First-principles data

r²SCAN gives a pair of substitutional Cl and P atoms on the Cu sublattice of copper (space group Fm-3m) (108-site cell, d_pair = 3.65 Å, site-to-site distance 3.57 Å, 4 host neighbors in common) (remark: this method missed its lab check on indium's pairs in Cu and Ag) a binding energy (positive for attraction) of 0.136 eV.
rev-vdW-DF2 on r2SCAN+rVV10 geometries gives one Mg atom on free-standing monolayer h-BN with a four-atom hole (one N and its three neighbours) whose 6 rim atoms are replaced by O (remark: the same calculation in r2SCAN+rVV10 missed its lab check) a binding strength at the deepest site, measured from the isolated atom (positive if bound) of 0.20 eV and an energy of the most strongly bound site measured from the adatom state on the pristine sheet of -0.05 eV.
r2SCAN+rVV10 predicts that a single Li atom on free-standing graphene with a three-atom vacancy (remark: this method missed its lab check) has a binding strength at the deepest site, measured from the isolated atom (positive if bound) of 3.22 eV, an energy at the penetration transition state, referenced to the free atom of -2.92 eV, a formation energy at the most stable site, referenced to bulk Li of -1.60 eV, an E_f of the penetration transition state (μ_Li = bulk Li) of -1.30 eV, an energy of the most strongly bound site measured from the adatom state on the pristine sheet of -1.84 eV and a saddle-point energy for permeation through the sheet, relative to an adatom on the pristine sheet of -1.54 eV.
r2SCAN+rVV10 predicts that one S atom on free-standing monolayer h-BN with a divacancy (remark: barely checked against measurements) has an energy released on binding the free atom at its most stable site of 6.74 eV and an energy relative to an adatom on the pristine sheet (at its deepest site) of -5.99 eV.
r2SCAN+rVV10 gives an isolated Na atom on suspended single-layer h-BN containing a V_B, strained 6% biaxially in tension (remark: this method missed its lab check) a binding strength at the deepest site, measured from the isolated atom (positive if bound) of 3.96 eV, an energy at the penetration transition state, referenced to the free atom of -2.42 eV, a formation energy at the most stable site, referenced to bulk Na of -2.82 eV, an E_f of the penetration transition state (μ_Na = bulk Na) of -1.29 eV, an energy of the most strongly bound site measured from the adatom state on the pristine sheet of -3.81 eV and a saddle-point energy for permeation through the sheet, relative to an adatom on the pristine sheet of -2.28 eV.
HSE06+rVV10 on r2SCAN+rVV10 geometries predicts that a single Ni atom adsorbed on a free-standing 1H-MoS₂ monolayer containing one substitutional Re at one Mo site (remark: the same calculation in r2SCAN+rVV10 missed its lab check) has a binding strength at the deepest site, measured from the isolated atom (positive if bound) of 2.31 eV, an energy at the penetration transition state, referenced to the free atom of 0.49 eV, an energy of the most strongly bound site measured from the adatom state on the pristine sheet of 0.00 eV and a saddle-point energy for permeation through the sheet, relative to an adatom on the pristine sheet of 2.80 eV.
RPBE on r2SCAN+rVV10 geometries predicts that one cadmium atom on a suspended hexagonal BN single layer containing a double vacancy (remark: the same calculation in r2SCAN+rVV10 missed its lab check) has a binding strength at the deepest site, measured from the isolated atom (positive if bound) of 2.46 eV, an energy at the penetration transition state, referenced to the free atom of -2.39 eV, an energy of the most strongly bound site measured from the adatom state on the pristine sheet of -2.58 eV and a saddle-point energy for permeation through the sheet, relative to an adatom on the pristine sheet of -2.51 eV.
r²SCAN gives a pair of substitutional titanium (replacing aluminum) and interstitial hydrogen atoms in copper dialuminide (space group I4/mcm) (θ phase structure, 96-site supercell, 3.87 Å apart, sharing 1 host neighbour, H beside 2 Al) (remark: not checked against measurements; the interaction reaches far, so further shells and periodic images may matter) a binding energy (positive for attraction) of 0.128 eV.